Computed values

[r²SCAN+rVV10] tetragonal (P42/nmc) HfO₂ doped with Mg on 3.12% of the cation sites, with compensating vacancies on 1.56% and uncompensated vacancies on 3.12% of the O sites, unstressed, disorder represented by a single Hf₃₁MgO₆₁ quasirandom cell (remark: the tetragonal cell is distorted, and is tetragonal only on average; the cell is held, and may deform if free; the atoms moved further after the cell was relaxed, which leaves some stress): effective polar phonon frequency = 225 cm^-1
[r²SCAN] 4H-SiC, Si_C–Nᵢ pair, 4H polytype, charge +1, C1 symmetry, atom: the defect's N, with 3 Si as neighbours: Einstein frequency along the stiffest axis (all other atoms fixed) = 1029 cm^-1, ν̃_E (intermediate-stiffness axis, all other atoms fixed) = 757 cm^-1, lowest principal Einstein frequency of the atom with the rest of the lattice held fixed = 346 cm^-1
[r²SCAN with half a core hole] amorphous In-Ga-Zn oxide (In:Ga:Zn = 1:3:2), O atom (of a hydroxyl; neighbours Zn at 2.08 Å (which has 4 O), Zn at 2.08 Å (4 O), In at 2.17 Å (6 O); H at 0.987 Å; 0.99 Å from the defect) at interstitial H (charge +1; as a hydroxyl; nearest metals Zn at 2.5 Å, Zn at 2.5 Å, In at 2.6 Å, In at 2.7 Å and In at 2.8 Å) (remark: such values missed their lab check; a learned potential made the glass): oxygen K-edge absorption threshold shift ΔE relative to the same atom in the absence of the defect = 2.42 eV, O K-edge XAS centroid shift vs. the same atom in the defect-free structure = 1.43 eV
[DD-PBE0] H at an interstitial site in amorphous In-Sn oxide (In:Sn = 9:1 at. ratio), mean over samples, Fermi level at the conduction band minimum, against ½H₂ (remark: a learned potential made the glass; not checked against measurements): formation energy at the most stable site in charge state +1 = -1.34 eV, formation energy E_f at the most favorable site for charge -1, with the -1 state restricted to the hydride = 1.07 eV
[B3LYP-D4/C-PCM] the aqueous cleavage of the Si-Br bond of Si(SiH3)3-Br (a cluster model of silicon after a halogen's etch) by F⁻, 6 further explicit waters, etchant at 1 mol/L, associative path (remark: this method missed its lab check; rough, as its top isn't a saddle): G(top) − G(bottom) at 25 °C for the two points that set the ωB97M-V barrier = 34.8 kJ/mol
[r²SCAN+rVV10//rev-vdW-DF2] N(CH3)2 adsorbed on Al/Rh-terminated RhAl(110) precovered with 15.8 Al per nm², 1.01 nm² cell (remark: the same calculation in rev-vdW-DF2 missed its lab check on clean surfaces; the surface itself rearranges): E_f [CH₄(g)/NH₃(g)/H₂(g) reference] = 1.21 eV, adsorption energy relative to that on the clean surface (positive = destabilized) = -0.28 eV
[binary-encounter-Bethe (BEB) theory on G0W0 levels//ωB97X-D3(BJ)] gaseous AlFCl, name: chlorofluoroaluminium (remark: not checked against measurements): electron-impact total ionization cross section (TICS) at 10 eV = 0.0625 Å², electron-impact total ionization cross section (TICS) at 12 eV = 0.278 Å², electron-impact total ionization cross section (TICS) at 15 eV = 1.05 Å², electron-impact total ionization cross section (TICS) at 20 eV = 2.76 Å², electron-impact total ionization cross section (TICS) at 30 eV = 5.05 Å², electron-impact total ionization cross section (TICS) at 50 eV = 6.85 Å²
[ωB97M-V/SMD//B3LYP-D4] intermediate along the H₃O⁺-driven acid-hydrolysis pathway for cleaving the In-As linkage of In(OH)₂(H₂O)-AsH₂ (cluster model for InAs) in aqueous medium, 3 further explicit waters, etchant at 1 mol/L, hydrolysis; at this point: with the bond whole and no new group other than water on the metal: Wiberg index of the scissile In–As bond to the leaving group = 0.53, IAO partial charge of the leaving arsenic atom = 0.30 e
[LAK with a full core hole on r²SCAN geometries] amorphous mixed oxide of indium, gallium and zinc in the atomic proportions 1:2:1, O atom (neighbours In at 2.10 Å (which has 5 O), In at 2.14 Å (6 O), In at 2.19 Å (6 O), In at 2.23 Å (6 O)), non-defective cell, melt-quench realization 5, spectrum broadened by 1 eV, photon energies calibrated using the experimental ZnO peak (remark: such values missed their lab check; a learned potential made the glass): O K-edge absorption onset at a cross section of 0.25 Mb = 531.77 eV, centroid energy of the O K-edge absorption spectrum between 528 and 548 eV = 538.19 eV, X-ray absorption peak energy Ep (O K edge, 1st of 3 peaks) = 533.9 eV, energy of the 2nd of 3 peaks in the O K-edge XANES = 537.0 eV, photon energy at the 3rd of 3 O K-edge absorption maxima = 539.5 eV
[LAK on r²SCAN geometries] a-InGaZnO₄ (cooling rate 3 K/ps), O atom (bonded to 2 Ga and 1 Zn; 2.94 Å from the defect) at an O vacancy holding one H (charge +1; as H on metal; the missing O was bonded to 1 In, 1 Ga and 1 Zn; nearest metals Zn at 1.8 Å, In at 2.0 Å, Ga at 2.5 Å, Ga at 3.3 Å and In at 3.7 Å) (remark: such values missed their lab check; a learned potential made the glass): ¹⁷O quadrupolar coupling constant C_Q = -4.44 MHz
[ωB97X-D3(BJ)] the gas-phase protolysis SiCl3CH3 + HCl → SiCl4 + CH4: ΔSr(T = 298 K, P = 1 bar) = -18.0 J/(mol K), zero-point energy correction to the reaction enthalpy = 6.9 kJ/mol
[r²SCAN with semicore states] a-In-Zn-O (cation ratio In:Zn = 5:1), O atom (bonded to 4 In at 2.13 to 2.44 Å), melt-quench model no. 7, without defects (remark: such values missed their lab check; a learned potential made the glass): ¹⁷O quadrupolar coupling constant C_Q = 2.13 MHz